r²SCAN+rVV10 gives Ge<sub>2</sub>BiNbO<sub>6</sub> [R3, rhombohedral] (at the lattice parameters of Sn<sub>2</sub>BiNbO<sub>6</sub>) an avg. NN distance r<sub>NN</sub> of 2.040 Å and a ⟨d<sub>NN</sub>⟩ (Ge site, 3-fold coordination) of 2.002 Å. r²SCAN gives Na<sub>2</sub>SiSe<sub>3</sub> [Cmc2<sub>1</sub>, orthorhombic] (-1% (001) biaxial strain) a calculated band gap of 2.73 eV. HSE06 gives MnAgF6 [R-3] a calculated band gap of 1.79 eV. PBEsol predicts that CrZrAs [Pnma, orthorhombic] has a bulk modulus B of 152 GPa. PBEsol gives GaFePdHf [I-4m2, tetragonal] an enthalpy of formation of -0.48 eV atom⁻¹. r²SCAN+D3(BJ) gives C<sub>6</sub>H<sub>9</sub>N<sub>3</sub>S<sub>2</sub> [P2<sub>1</sub>, monoclinic] (-1.2% (001) biaxial strain) a lattice parameter along the a axis of 6.031 Å, a unit-cell parameter b of 7.366 Å, a lattice constant c of 10.20 Å, a D<sub>calc</sub> of 1.373 g/cm^3, an avg. NN distance r<sub>NN</sub> of 1.177 Å and a shortest S nearest-neighbour distance of 1.672 Å. PBEsol gives Co<sub>4</sub>Hf<sub>5</sub>Ge [P4/mmm, tetragonal] an enthalpy of formation of -0.38 eV atom⁻¹. r²SCAN predicts that BaMn3O4 [Cmmm] has a lattice parameter along the a axis of 5.636 Å, a unit-cell parameter b of 11.39 Å, a lattice constant c of 3.835 Å, a D<sub>calc</sub> of 4.939 g/cm^3 and an avg. NN distance r<sub>NN</sub> of 2.069 Å. PET-OMat-S (machine-learned potential) gives LiMgCu12Al2 [Imm2] (-1.6% biaxial strain in the (010) plane) an energy relative to the unstrained structure of 4.793 meV/atom and a mean in-plane normal stress in the tension-positive convention of -4.079 GPa. PBEsol predicts that potassium trisulfide [Cmc2<sub>1</sub>, orthorhombic] (uniaxially strained by +0.8% along [100]) (remark: without LO-TO splitting) has a maximum zone-center phonon frequency (no LO-TO splitting) of 449 1/cm. HSE06 gives AlInNa<sub>2</sub>S<sub>4</sub> [I-4, tetragonal] an average electron effective mass of 0.32 m₀. HSE06+D3(BJ) predicts that C<sub>2</sub>H<sub>6</sub>N<sub>10</sub>O<sub>2</sub> [P-1, triclinic] (under 2 GPa pressure) has a calculated direct band gap of 4.527 eV.